Simulation summary

DFT (r2SCAN) predicts that Hf on Si's site next to Mg on Si's site in beta-Si3N4 in P63/m (charge 0, C1 symmetry, local vibrational mode: the highest of 4, mostly of atoms other than the defect's Mg) has a ν_harm of 1206 cm-1 and a harmonic wavenumber after ¹⁴N → ¹⁵N isotope substitution at an N site 1.90 Å from the defect Mg atom of 1181 cm-1.
rev-vdW-DF2 gives the band of the Si-H stretch of SiH bonded to three Si (2 modes per cell) at the reacting site after the step Cl* + H* → HCl(g) (at two bonded surface atoms (Si-Cl and Si-H)) on H-terminated Si(110) (apart from the reaction site) (1.3 nm² cell) (remark: the product may have lower forms) an intensity-weighted band center in the harmonic approximation of 2066 cm-1.
r2SCAN+rVV10 predicts that the band of the Si-O stretch of OH bonded to Si (mixed with the motion of the slab's own bonds; the lower in wavenumber of 2 such; 5 modes per cell) on α-quartz SiO2(10-10) with 7.6 vicinal silanols per nm² (1.3 nm² cell) (remark: such values missed their lab check in r2SCAN+rVV10) has an intensity-weighted band center in the harmonic approximation of 897 cm-1 and a harmonic frequency with H replaced by D of 890 cm-1.
PBEsol at r2SCAN's lattice predicts that the N_O-V_O complex in InGaZnO4 in P2/m (Ga and Zn ordered in rows, charge -1, C1 symmetry, local vibrational mode: the only one, mainly a stretch of Ga-N) (remark: its lab check passed, but had no case like this) has a ν_harm of 733 cm-1.
r2SCAN+rVV10 gives a loss peak (mostly the scissor of NH2 bonded to Al) in the infrared difference spectrum (after less before, reacting groups only, field normal to the surface, 20 cm-1 line width) of the step N-H* + SiMe3(NMe2) → N-SiMe3* + HNMe2 on AlN(10-10), with one NH2 on each top Al and one H on each top N (0.9 nm² cell) (remark: the product may have lower forms) a ν̃_harm of 1563 cm-1.
r2SCAN+rVV10 predicts that the band of the bend of OH bonded to two Al (the higher in wavenumber of 2 such; one mode per cell) at the reacting site before the step O-H* + SiH2Cl2 → O-SiH2Cl* + HCl on hydroxylated (0001) surface of α-Al2O3 at a bridging OH coverage of 15.3 nm⁻² (1.4 nm² cell) (remark: such values missed their lab check in r2SCAN+rVV10) has a ν̃_harm of 924 cm-1 and a harmonic frequency with H replaced by D of 699 cm-1.
r2SCAN+rVV10 predicts that the band of the bend of CH bonded to two C (mixed with the C-C stretch of CH bonded to two C; the highest in wavenumber of 9 such; one mode per cell) at the reacting site after the step OH* + aniline → NHPh* + H2O on hydroxylated (-111) surface of monoclinic HfO2 with 2.3 terminal OH/nm² and 2.3 bridging OH/nm² (1.3 nm² cell) (remark: such values missed their lab check in r2SCAN+rVV10; the product may have lower forms) has a ν̃_harm of 1511 cm-1 and a harmonic frequency with H replaced by D of 1402 cm-1.
HSE06 at r2SCAN's lattice predicts that C on Si's site next to N on C's site in 4H-SiC in P63mc (4H polytype, charge +1, Cs symmetry, local vibrational mode: the 2nd highest of 3) (remark: may lie within the host's longitudinal optical band) has a ν_harm of 1026 cm-1.
RPBE at r2SCAN's lattice predicts that the N_O-H_i complex in bixbyite In2O3 in Ia-3 (charge 0, C1 symmetry, local vibrational mode: the 3rd highest of 4, a bend or wag of H across its bond to N) has a ν_harm of 779 cm-1.
ωB97X-D3(BJ) gives gaseous IrH2F⁻ (doublet, anion of: fluorodihydridoiridium) a harmonic vibrational wavenumber (mode 1 of 6, in increasing order) of 113 cm-1, a harmonic vibrational wavenumber (mode 2 of 6, in increasing order) of 265 cm-1, a harmonic vibrational wavenumber (mode 3 of 6, in increasing order) of 462 cm-1, a harmonic vibrational wavenumber (mode 4 of 6, in increasing order) of 839 cm-1, a harmonic vibrational wavenumber (mode 5 of 6, in increasing order) of 2238 cm-1 and a harmonic vibrational wavenumber (mode 6 of 6, in increasing order) of 2295 cm-1.